Formula, Space group, Method, Result
Sc4Bi3Se, P-6m2, r2SCAN+rVV10, mass per unit volume 7.19 g/cm3; energy relative to competing phases 43 meV atom⁻¹; E_coh per atom 4.47 eV/atom; density of states at the Fermi level 0.38 per eV per atom
Li2Se2, P-1, Boltzmann equation in r2SCAN, mean phonon Γ/ω at 300 K (r2SCAN BTE) 5.12 %
O7 Sc2 Ti2, P-1, "r2SCANh, of the electrons alone, at long wavelengths", birefringence magnitude 0.102; n 2.225
HfAu, P4/nmm, "Meep, on r2SCAN", wire-grid polarisation extinction ratio for 365 nm light 31.4 dB; optical transmission through the wire-grid polarizer (WGP) at 365 nm 67 %
Li2Ag, P6/mmm, r2SCAN+rVV10, spin polarization of the current (negative for minority spin) 0.00 %; rms group velocity of electrons at the Fermi energy 9.12 10⁵ m/s; minimum plasma frequency over all directions 6.66 eV; resistivity scaling figure of merit ρ_0 × λ 10.5 10⁻¹⁶ Ω m²; ρλ figure of merit along the optimum axis 10.1 10⁻¹⁶ Ω m²; worst-axis ρλ product 10.7 10⁻¹⁶ Ω m²
BeSnP2, I-42d, r2SCAN+rVV10, "lattice contribution to the thermal conductivity along a at 300 K (Boltzmann transport, r2SCAN functional) 36.43 W m-1 K-1; κ_L along b at 300 K (r2SCAN, phonon BTE) 36.43 W m-1 K-1; c-axis phonon thermal conductivity κ_ph at T = 300 K (Boltzmann transport equation, r²SCAN meta-GGA) 32.57 W m-1 K-1; r2SCAN BTE mean free path Λ_50 at 50% thermal conductivity accumulation at 300 K 414.6 nm; direction-averaged phonon thermal conductivity of the isotopically pure crystal at 300 K from the Boltzmann transport equation with r2SCAN 41.46 W m-1 K-1; fractional four-phonon contribution to the inverse lifetime of heat-carrying phonons at 300 K from Boltzmann transport theory at the r2SCAN level 6.7 %"
Cu1 Na2 P1, Cmcm, G0W0 with spin-orbit coupling, theoretical band gap 1.1 eV
Ca3Ga2Ge3O12 garnet, -, "HSE06, on the structure from r2SCANh", electronic contribution to the relative permittivity at the HSE06 level 3.34